Calculated properties

Q: What does DFT-PBEsol give for Ag3CaSi2 in Cmmm?
A: The lowest Γ-point phonon frequency excluding acoustic modes (imaginary reported as negative) is 50.56 cm⁻¹.

Task: estimate the PET-OMat-S (machine-learned potential) result for VTa2N3 in P-62c.
Answer: lowest Γ-point phonon frequency excluding acoustic modes (imaginary reported as negative) 152.5 cm⁻¹

Q: What does DFT-r2SCAN give for InZrLu2 in P4/mmm (in the unit cell of Sc2ZrIn)?
A: The lowest Γ-point phonon frequency excluding acoustic modes (imaginary reported as negative) is 90.57 cm⁻¹.

Task: estimate the PET-OMat-S (machine-learned potential) result for MoSi2-type AlCr2 (+2% [100] uniaxial strain, lateral dimensions fixed).
Answer: lowest Γ-point phonon frequency excluding acoustic modes (imaginary reported as negative) 217.3 cm⁻¹

Q: What does PET-MAD-S 1.6 (machine-learned potential) give for Ga2NiZr6 in P-62m (at a pressure of 2 GPa)?
A: The lowest Γ-point phonon frequency excluding acoustic modes (imaginary reported as negative) is 101.1 cm⁻¹.

Task: estimate the EAM (force field) result for Co3Pt2 in R-3m.
Answer: lowest Γ-point phonon frequency excluding acoustic modes (imaginary reported as negative) 48.17 cm⁻¹

Task: estimate the DFT-r2SCAN result for In2B2AsSb3 in Pmm2.
Answer: lowest Γ-point phonon frequency excluding acoustic modes (imaginary reported as negative) 37.68 cm⁻¹

Q: What does DFT-PBEsol give for Cd3HgO4 in Pmmm (+3% [010] uniaxial strain)?
A: The lowest Γ-point phonon frequency excluding acoustic modes (imaginary reported as negative) is 72.29 cm⁻¹.

Q: What does DFT-HSE06 give for Pb2AuNi in P-3m1?
A: The lowest Γ-point phonon frequency excluding acoustic modes (imaginary reported as negative) is 77.61 cm⁻¹.

Task: estimate the DFT-PBEsol result for AgBaO4 in P-1 (remark: doubtful: it relaxed to a cell whose proportions differ from the given one's by over 8%).
Answer: lowest Γ-point phonon frequency excluding acoustic modes (imaginary reported as negative) 64.01 cm⁻¹

Task: estimate the AM05 result for B2 cobalt aluminide (shear strain of +3% between the [001] and [110] directions).
Answer: lowest Γ-point phonon frequency excluding acoustic modes (imaginary reported as negative) 325.2 cm⁻¹

Q: What does DFT-r2SCAN give for In3AlAs2Bi2 in P3m1?
A: The lowest Γ-point phonon frequency excluding acoustic modes (imaginary reported as negative) is 18.65 cm⁻¹.

Task: estimate the DFT-PBEsol result for AlAuMo in I4mm.
Answer: lowest Γ-point phonon frequency excluding acoustic modes (imaginary reported as negative) 94.21 cm⁻¹

Task: estimate the DFT-PBEsol result for W3HfTa in I4mm.
Answer: lowest Γ-point phonon frequency excluding acoustic modes (imaginary reported as negative) 86.79 cm⁻¹, phonon contribution to the basal-plane electrical resistivity at 300 K 8.560 μΩ·cm, c-axis electron-phonon resistivity at 300 K 15.92 μΩ·cm, dimensionless electron–phonon coupling λel-ph 0.451 and conduction-electron mean free path at 300 K 8.209 nm

Q: What does DFT-PBEsol give for Sn4GeTe5 in I4?
A: The lowest Γ-point phonon frequency excluding acoustic modes (imaginary reported as negative) is 28.52 cm⁻¹.

Task: estimate the DFT-r2SCAN result for RbCs3S2 in P-4m2.
Answer: lowest Γ-point phonon frequency excluding acoustic modes (imaginary reported as negative) 38.22 cm⁻¹, average ε∞ 3.206, directionally averaged long-wavelength refractive index 1.790 and ne − no 0.000

Q: What does DFT-PBEsol give for Nb3TaB4 in Cm?
A: The lowest Γ-point phonon frequency excluding acoustic modes (imaginary reported as negative) is 189.3 cm⁻¹.

Q: What does DFT-PBEsol give for Al2AgLiTe4 in I-4?
A: The lowest Γ-point phonon frequency excluding acoustic modes (imaginary reported as negative) is 37.48 cm⁻¹, the average ε∞ is 7.566 and the directionally averaged long-wavelength refractive index is 2.751.

Task: estimate the DFT-PBEsol result for Hg2GeTe4 in I-4 (shear strain of +3.38% between the [001] and [100] directions).
Answer: lowest Γ-point phonon frequency excluding acoustic modes (imaginary reported as negative) 33.66 cm⁻¹

Task: estimate the DFT-r2SCAN result for Al2GaIn2Sb5 in R3m (at a pressure of 0.5 GPa).
Answer: lowest Γ-point phonon frequency excluding acoustic modes (imaginary reported as negative) 29.13 cm⁻¹

Task: estimate the PET-OMAD-S (machine-learned potential) result for NiBaS3 in P6_3/mmc.
Answer: lowest Γ-point phonon frequency excluding acoustic modes (imaginary reported as negative) 37.73 cm⁻¹

Q: What does MACE-MPA-0+D3(BJ) (machine-learned potential) give for Al2In2NP3 in Amm2?
A: The lowest Γ-point phonon frequency excluding acoustic modes (imaginary reported as negative) is 56.50 cm⁻¹.

Q: What does PET-OMAD-S (machine-learned potential) give for Al2AsSb in P-4m2?
A: The lowest Γ-point phonon frequency excluding acoustic modes (imaginary reported as negative) is 78.53 cm⁻¹, the lattice thermal conductivity at 300 K, averaged over x, y and z is 36.47 W/m·K, the κ_lat ⊥ c at 300 K is 37.71 W/m·K, the lattice thermal conductivity κL along c at 300 K is 33.99 W/m·K and the average lattice thermal conductivity of the isotopically pure crystal at 300 K is 37.03 W/m·K.

Task: estimate the DFT (LDA) result for ZnPd3 in Pm-3m.
Answer: lowest Γ-point phonon frequency excluding acoustic modes (imaginary reported as negative) 144.0 cm⁻¹